Computed values

Within r2SCAN+SOC, a neutral N vacancy defect (site 2 of 5) in HfN5TiZr3 [R3m] (40-atom simulation cell) is found to have a N(E) within ~0.4 eV of E_F of 0.328 states/eV per atom. Cs2Hg2S3Se3Y2 [Cm] was studied in r2SCAN meta-GGA, where its ρ equals 5.300 g/cm3, its mean nearest-neighbour distance equals 2.776 Å, its a-axis lattice constant equals 15.99 Å, its b-axis lattice constant equals 4.190 Å, its unit-cell parameter c equals 11.01 Å and its lattice angle β of the conventional cell equals 90.48 °.